Simulation summary

## γ-Si<sub>3</sub>N<sub>4</sub>
PET-OMAD-S (machine-learned potential) results
energy difference ΔE with respect to the P31c phase: 76.43 meV atom⁻¹

## Sn3N4 in I-43d
DFT (PBEsol) results
energy difference ΔE with respect to the P31c phase: 4.72 meV atom⁻¹

## beta-Ge<sub>3</sub>N<sub>4</sub>
r2SCAN meta-GGA results
energy difference ΔE with respect to the P31c phase: 0.05 meV atom⁻¹